DFT results

* hydroxylated α-Al2O3(0001), with 15.3 bridging OH per nm², then modified (added HCl: 0.7 per nm²), recoil ejection of Cl from the surface, kick along the outward normal to the Cl atom, which has no covalent bonds to the surface and is outermost, 1.37 nm² cell at 0 K, one trajectory after a recoil of 6.084 eV: r2SCAN molecular dynamics height of the Cl atom above its initial position at 10.3 fs 0.58 Å, height of the Cl atom above its initial position at 19.3 fs 1.06 Å, height of the Cl atom above its initial position at 28.3 fs 1.51 Å, height of the Cl atom above its initial position at 38.8 fs 2.00 Å, height of the Cl atom above its initial position at 50.8 fs 2.54 Å